Simulation summary

Q: What does GGA-PBEsol give for PbFCl-type NdSeF (100) (d_slab = 4.0 Å)?
A: The surface energy is 0.49 J/m2.

Task: estimate the HSE result for trigonal PbGeTeO₆ (112̄0) (P312) (d_slab = 7.7 Å).
Answer: EA 4.05 eV

Task: estimate the HSE result for tetragonal Mn₄Co₃Ni (100) (I4/mmm) (d_slab = 8.0 Å) (remark: doubtful: it includes the strain energy of another functional's geometry).
Answer: surface energy 1.32 J/m2

Q: What does r²SCAN+SOC give for a neutral vacant zirconium site (next to 11 Zr) in hexagonal YZr₁₁ (P6/mmm) (supercell of 36 atoms)?
A: The DOS within ~0.4 eV of E_F is 1.170 states/eV per atom.

Q: What does vdW-DF2 give for lead replacing silver in rhombohedral RhAgF₆ (R3̄) (1 out of 4)?
A: The DOS within ~0.4 eV of E_F is 0.627 states/eV per atom, the spin polarisation of the electronic states near the Fermi level is -51.74 %, the total spin moment m_s of the cell is 6.981 Bohr magnetons and the largest single-site spin moment (m_max) is 0.839 Bohr magnetons.

Task: estimate the vdW-DF-cx result for monoclinic Cs₂KCr₃Te₆ (C2/m) (remark: doubtful: it includes the strain energy of another functional's geometry).
Answer: E_f -0.56 eV atom⁻¹

Task: estimate the PET-OMat-S (machine-learned potential) result for Ni3Cd4 (I4/mmm).
Answer: Θ_D (elastic) 220.1 K

Task: estimate the HSE12s result for triclinic NbSnS₂Se₂ (P1̄).
Answer: calculated bandgap 0.00 eV

Task: estimate the optB86b-vdW result for monoclinic NiCuAl₂ (Cm).
Answer: DOS within ~0.4 eV of E_F 0.528 states/eV per atom

Q: What does HISS give for tetragonal Zr₄PdAu (P4/mmm)?
A: The DOS within ~0.4 eV of E_F is 0.476 states/eV per atom.

Q: What does r²SCAN give for a neutral vacant aluminum site (site 2 of 2) in tetragonal InGa₅Al₂N₈ (P4̄2m) (supercell of 32 atoms)?
A: The average outward movement of the atoms coordinating the defect site is 0.298 angstrom and the maximum host-atom displacement Δr_max is 0.298 angstrom.

Q: What does r²SCAN+D3(BJ) give for rhombohedral Zn₂SnGeS₆ (R3)?
A: The average volume per atom is 20.0 Å3/atom.

Task: estimate the HSE result for neutral carbon at an interstitial site in tetragonal Mg₃AgCu₂ (P4/mmm) (supercell of 24 atoms).
Answer: DOS within ~0.4 eV of E_F 0.250 states/eV per atom

Task: estimate the PET-OMat-S+D3(BJ) (machine-learned potential) result for a neutral antimony-on-aluminum antisite defect (next to 4 As) in orthorhombic ordered AlAs₀.₈Sb₀.₂ (Imm2) (30-atom simulation cell, with respect to the elemental phases).
Answer: energy of formation 2.27 eV

Q: What does SCAN+rVV10 give for CsH4MnO2F4 (C2/c)?
A: The largest single-site spin moment (m_max) is 3.684 Bohr magnetons.

Task: estimate the WC result for hexagonal W₂MoCrN₄ (112̄0) (P6̄m2) (d_slab = 7.0 Å) (remark: doubtful: it includes the strain energy of another functional's geometry).
Answer: surface energy 2.73 J/m2

Task: estimate the r²SCAN result for rhombohedral AlB₃As₄ (112̄0) (R3m) (d_slab = 3.5 Å).
Answer: EA 3.98 eV

Task: estimate the GGA-PBEsol result for orthorhombic Pd₄Ag₂Hg (Immm).
Answer: DOS within ~0.4 eV of E_F 0.752 states/eV per atom, arithmetic mean of the Voigt and Reuss shear moduli 47.34 GPa, E_VRH 129.2 GPa, highest Γ-point phonon frequency of the simulation cell 201.7 cm^-1, alloy formation enthalpy from the Immm parent compounds Pd₄Ag₃ and Pd₄Hg₃ -4.156 meV per atom and ν_H 0.365

Q: What does r²SCAN give for orthorhombic CuGa₃AsPTe₂ (I2₁2₁2₁)?
A: The average volume per atom is 24.3 Å3/atom.

Task: estimate the vdW-DF3-opt2 result for orthorhombic CuTiGe (010) (Pnma) (d_slab = 9.5 Å) (remark: doubtful: it includes the strain energy of another functional's geometry).
Answer: surface energy 2.00 J/m2

Q: What does HSE give for CuFeCl3Br (P1)?
A: The calculated largest eigenvalue gap in the neighborhood of the Fermi level is 2.077 eV, the calculated E_LUMO − E_HOMO is 2.077 eV and the largest single-site spin moment (m_max) is 3.963 Bohr magnetons.

Q: What does optPBE-vdW give for monoclinic FeCoPd₄Ni₅ (Cm)?
A: The DOS within ~0.4 eV of E_F is 1.150 states/eV per atom, the spin polarisation of the electronic states near the Fermi level is -58.29 % and the largest single-site spin moment (m_max) is 2.895 Bohr magnetons.

Q: What does HSE give for hafnium replacing tungsten in cubic ZrNbW₄ (F4̄3m) (1 out of 16)?
A: The DOS within ~0.4 eV of E_F is 0.342 states/eV per atom.

Q: What does HSE12s give for trigonal Sc₂Hf₃N₄ (101̄1) (P3̄m1) (d_slab = 8.1 Å)?
A: The DOS within ~0.2 eV of E_F is 0.351 states/eV per atom.

Q: What does GGA-PBEsol give for lead replacing silver in orthorhombic Ag₂CdSnS₄ (Pmn2₁) (1 out of 8)?
A: The substitution energy is 0.53 eV.

Task: estimate the r²SCAN+SOC result for Ag substituting for Ir in TiIrAl5 (P4/mmm) (1 in 4) (remark: doubtful).
Answer: substitution energy 3.28 eV

Q: What does r²SCAN+rVV10 give for rhombohedral CsPbAs (R3m)?
A: The average volume per atom is 37.0 Å3/atom.

Q: What does GGA-PBEsol give for La2NiS (Cmcm)?
A: The bulk modulus B is 64 GPa.

Task: estimate the r²SCAN+D3(BJ) result for fluorine replacing oxygen (site 2 of 2) in orthorhombic NaHgPO₄ (Cmcm) (1 out of 16).
Answer: substitution energy 0.21 eV

Task: estimate the SCAN result for a neutral silicon-on-magnesium antisite defect in cubic MgRh₂Si (Fm3̄m) (supercell of 32 atoms).
Answer: DOS within ~0.4 eV of E_F 0.487 states/eV per atom

Task: estimate the r²SCAN result for a neutral vacant phosphorus site (next to 2 B) in orthorhombic Ga₃BNP₃ (Amm2) (supercell of 32 atoms).
Answer: calculated largest eigenvalue gap in the neighborhood of the Fermi level 0.454 eV and calculated E_LUMO − E_HOMO 0.000 eV

Task: estimate the PBEsol+DMFT result for cobalt replacing ruthenium in cubic MnRu₂As (Fm3̄m) (1 out of 16).
Answer: max. long-lived d moment (PM state) 3.517 Bohr magnetons and largest instantaneous d-shell magnetic moment 3.680 Bohr magnetons